First-principles data

Ta<sub>2</sub>HfV<sub>2</sub>C<sub>5</sub> in Imm2; MACE-MPA-0 (machine-learned potential); lowest ω<sub>opt</sub>(Γ) (< 0 if imaginary): 101.8 cm⁻¹
Ti2CoAuGe2 in Pmn21; PBEsol; lowest ω<sub>opt</sub>(Γ) (< 0 if imaginary): 64.12 cm⁻¹
Ta2Nb3N5 in Amm2; PET-MAD-S 1.6 (machine-learned potential); lowest ω<sub>opt</sub>(Γ) (< 0 if imaginary): 149.3 cm⁻¹
YVRu2 in P4/mmm; SevenNet-0 (machine-learned potential); lowest ω<sub>opt</sub>(Γ) (< 0 if imaginary): 94.77 cm⁻¹
Ga3Al2P4As in Imm2; SevenNet-l3i5 (machine-learned potential); lowest ω<sub>opt</sub>(Γ) (< 0 if imaginary): 78.53 cm⁻¹
Pb<sub>5</sub>S<sub>4</sub>Te in I4/m; PET-OMat-S (machine-learned potential); lowest ω<sub>opt</sub>(Γ) (< 0 if imaginary): -47.83 cm⁻¹
InCu3O2 in P2; MACE-MPA-0 (machine-learned potential); lowest ω<sub>opt</sub>(Γ) (< 0 if imaginary): 27.50 cm⁻¹
TiNiSi in F-43m; PBEsol; lowest ω<sub>opt</sub>(Γ) (< 0 if imaginary): 305.5 cm⁻¹; refractive index difference n<sub>e</sub> − n<sub>o</sub>: 0.000
SnGeSb4Te8 in Cm; PET-OMat-S+D3(BJ) (machine-learned potential); lowest ω<sub>opt</sub>(Γ) (< 0 if imaginary): 35.57 cm⁻¹
Zn<sub>2</sub>HgCd<sub>2</sub>S<sub>5</sub> in R3m; Stillinger-Weber (force field); lowest ω<sub>opt</sub>(Γ) (< 0 if imaginary): 44.86 cm⁻¹
AuIn2Sn2 in Fmm2; PET-OMAD-S (machine-learned potential) (remark: doubtful); lowest ω<sub>opt</sub>(Γ) (< 0 if imaginary): 26.25 cm⁻¹
In<sub>2</sub>SeS in R3m; PET-MAD-S 1.6+D3(BJ) (machine-learned potential); lowest ω<sub>opt</sub>(Γ) (< 0 if imaginary): 39.41 cm⁻¹
AlGaTi<sub>2</sub> in Pmmm; PBEsol; lowest ω<sub>opt</sub>(Γ) (< 0 if imaginary): 148.2 cm⁻¹
ScGaO3 in C2/m; PBEsol; lowest ω<sub>opt</sub>(Γ) (< 0 if imaginary): 88.56 cm⁻¹; ⟨ε<sub>∞</sub>⟩: 4.179; static refractive index n(0) averaged over directions: 2.044
FeNiS4 in P2/m; MACE-MPA-0 (machine-learned potential); lowest ω<sub>opt</sub>(Γ) (< 0 if imaginary): 128.7 cm⁻¹
TaScGe<sub>4</sub> in F222; SevenNet-l3i5 (machine-learned potential); lowest ω<sub>opt</sub>(Γ) (< 0 if imaginary): 100.0 cm⁻¹
PtFeSi<sub>4</sub> in R-3m; PET-OMat-S (machine-learned potential); lowest ω<sub>opt</sub>(Γ) (< 0 if imaginary): 75.11 cm⁻¹
NiPdGeSi in Pmn2<sub>1</sub>; PBE; lowest ω<sub>opt</sub>(Γ) (< 0 if imaginary): 94.04 cm⁻¹
Cd2MnS3 in Imm2; MACE-MPA-0 (machine-learned potential); lowest ω<sub>opt</sub>(Γ) (< 0 if imaginary): 49.96 cm⁻¹
YScInN3 in I4mm; PBE; lowest ω<sub>opt</sub>(Γ) (< 0 if imaginary): 92.46 cm⁻¹
Cu<sub>2</sub>AgNi in P-3m1; MACE-MPA-0 (machine-learned potential); lowest ω<sub>opt</sub>(Γ) (< 0 if imaginary): 56.51 cm⁻¹
Ni<sub>2</sub>AsI in P-6m2; PET-OMat-S (machine-learned potential); lowest ω<sub>opt</sub>(Γ) (< 0 if imaginary): 56.59 cm⁻¹
Si<sub>3</sub>GeSn<sub>2</sub> in P3m1; MACE-MPA-0 (machine-learned potential); lowest ω<sub>opt</sub>(Γ) (< 0 if imaginary): 53.45 cm⁻¹
MoTiN in I4<sub>1</sub>md; MACE-MPA-0 (machine-learned potential); lowest ω<sub>opt</sub>(Γ) (< 0 if imaginary): 125.8 cm⁻¹